DFT results

According to r²SCAN+D3(BJ), iodine-site tellurium (site 2 of 2) in beta-BiI (substituted fraction x = 1/12) has an a of 14.79 Å, a lattice parameter b of 4.381 Å, a lattice constant c of 10.56 Å, an average of the 2 shortest interatomic distances from the doping site of 2.964 Å and a ΔV/V (per-atom volumes) of -1.948 %. According to PBE+D3(BJ), an atomically thin sheet of BiS$_3$Sb (R3m) (3 ML) (remark: doubtful) has an ionization potential (IP) of 5.7 eV.